hexagonal indium nitride, biaxially strained by -3% in the (10-10) plane by PET-OMat-S (machine-learned potential) → lowest q = 0 optical phonon frequency ν_opt (minus sign if imaginary) 83.85 cm^-1
ordered W0.5Mo0.5O2 in Cmmm, #65, +0.75% axial strain in the [010] direction by DFT (PBE) → average volume per atom 11 Å^3/atom
Nd2SbO2 in I4/mmm, #139 by DFT (PBE) (remark: doubtful: the run may have ended in a false, metastable or unconverged electronic or spin state) → DOS within ~0.2 eV of EF 2.868 states/eV per atom, spin polarization around the Fermi energy 94.26 %, highest spin moment of any atom 2.898 μ_B
α-molybdenum(VI) oxide in Pnma, #62 by DFT-LDA → calculated band gap 1.3 eV; vs experiment: optical gap = 3.05 eV (approximate)
Ti3Al in P63/mmc by HSEsol → calculated band gap 0.0 eV; vs experiment: band gap = 0 eV (metallic, no gap)
CaCuP in P63/mmc, #194, -3% axial strain in the [0001] direction by DFT (PBEsol) → average volume per atom 17 Å^3/atom
NaNbO3 in R3m by DFT (PBE) → total (electronic + ionic) dielectric constant 54; vs experiment: NaNbO3 (Pbcm): static permittivity = 600 (single crystal)
In3GaAs2Sb2 in Cm, #8, biaxially strained by +2.4% in the (010) plane by PET-OMat-S (machine-learned potential) → average volume per atom 32 Å^3/atom
chromium(III) fluoride in R-3c, #167, spin-polarized, FM by DFT (PBEsol) → average volume per atom 11 Å^3/atom
gallium(II) sulfide, 2D slab by HSE06@PBE → calculated Eg (direct) 3.154 eV
Cu2ZrP2 in P-3m1, +1.2% uniaxial strain along [0001] by DFT-LDA → DOS within ~0.2 eV of EF 0.145 states/eV per atom, elastic strain energy 1.361 meV atom⁻¹, axial stress under uniaxial loading (tensile positive) 2.417 GPa
cubic SrTiO3 in Pm-3m, at 4.5 GPa by rVV10 → Poisson's ratio (Hill) 0.247, isotropic aggregate VP 8.305 km/s, shear sound speed (polycrystalline) 4.813 km/s, Debye temperature from elastic wave velocities 695.0 K; vs experiment: SrTiO3 (Pm-3m) at ambient pressure: Poisson's ratio = 0.232 (bulk), Debye temperature = 490 K; SrTiO3 (perovskite structure, Pm-3m) at ambient pressure: transverse speed of sound = 4.78 km/s (polycrystal); SrTiO3 (perovskite, Pm-3m) at ambient pressure: longitudinal speed of sound = 8.029 km/s (298 K, Hill average of single-crystal elastic constants, ultrasonic pulse)